PSBr3 (Pa-3): theory against experiment

### Density
| source | value | notes |
|---|---|---|
| r2SCAN+D4 | 3.23 g/cm³ | calculated |
| lab | 2.85 g/cm³ | cubic, 290 K, printed as specific gravity |
| lab | 2.87 g/cm³ | - |
| lab | 2.99 g/cm³ | cubic, calculated from lattice constant, X-ray density |
| lab | 2.8 g/cm³ | - |